{"formula": "elpasolite Rb2KScF6", "xc": "r2SCAN", "n(Rb 4p) per atom summed over filled states": 6.0, "occupied Rb 4p band centre relative to the VBM [eV]": -7.17, "n(K 3p) per atom summed over filled states": 6.0, "occupied K 3p band centre relative to the VBM [eV]": -8.73, "n(Sc 3d) per atom summed over filled states": 1.1, "occupied Sc 3d band centre relative to the VBM [eV]": -1.45}
{"formula": "C20H16N4O4", "sg": "P-1", "xc": "r2SCAN + spin-orbit coupling", "spin splitting of the valence band [meV]": 0.00, "spin-splitting coefficient α_VB [eV Å]": 0.00, "spin-orbit-induced spin splitting in the conduction band [meV]": 0.00, "spin-splitting strength α in the conduction band [eV Å]": 0.00}
{"formula": "Nb7Te6", "sg": "P-1, #2", "xc": "HSE06", "calculated bandgap energy [eV]": 0.00}
{"formula": "Na2Li3TlBr6", "sg": "C2/m", "xc": "r2SCAN + spin-orbit coupling", "spin splitting of the valence band [meV]": 0.00, "spin-splitting coefficient α_VB [eV Å]": 0.00, "spin-orbit-induced spin splitting in the conduction band [meV]": 0.00, "spin-splitting strength α in the conduction band [eV Å]": 0.00}
{"formula": "MnV4Se8", "sg": "F-43m, #216", "xc": "r2SCAN", "valence band effective density of states N_v at 300 K [cm^-3]": 1e+20, "splitting between the top valence band and the next same-spin band [eV]": 0.00, "depth of the opposite-spin valence-band top below the VBM [eV]": 0.59}
{"formula": "Cs4HTeBr", "sg": "I4mm", "xc": "HSE06", "calculated bandgap energy [eV]": 2.76}
{"formula": "Gd3Ni6Ga2", "sg": "Im-3m", "xc": "r2SCAN", "Gd local moment [Bohr magnetons]": 7.09}
{"formula": "Mg2FeRuGe2", "sg": "Ibam, #72", "xc": "r2SCAN", "formation energy per atom [eV per atom]": -0.25}